Simulation summary

At the r²SCAN on r²SCAN+rVV10 geometries level, a C atom (in C2H6N; bonded to 3 H and N; one of 2 alike) of reacted Mo(NMe2)4 (split into C6H18MoN3 (on O) and C2H6N (on Si)) on dried amorphous SiO2, with strained, exposed Si and 1.4 free OH per nm² (coverage 0.69 per nm²) (remark: one small patch, and a learned potential made the glass; the surface is metastable, as it has a lower form; other products may be lower) shows a ground-state q_Bader(C) of 0.35 e, a Bader charge on C in the core-hole state, including the charge of the hole of -0.75 e, an increase in the adsorbate's Bader electron population with the core hole (an overestimate of the charge transfer) of 0.10 and a spread of the C 1s initial-state shifts across like atoms (highest minus lowest) of 0.29 eV.